HISS predicts that BrC2ILa2N4 (space group Pm) (remark: doubtful: it includes the strain energy of another functional's geometry) has a mixing enthalpy with respect to P21/m LaCN2Br and P21/m LaCN2I of 5.997 meV/atom.